Sc3AsS2 (No. 164), (10-10) slab, film 6.4 angstroms in thickness | LDA | density of states N(E) averaged over approximately E_F ± 0.2 eV: 0.620 states/eV per atom
Co2PtNi2 (No. 166), (10-11) slab, film 8.9 angstroms in thickness | r2SCAN+rVV10 | density of states N(E) averaged over approximately E_F ± 0.2 eV: 0.921 states/eV per atom | spin polarisation near the Fermi level: -65.29 % | maximum local spin moment: 2.172 μ_B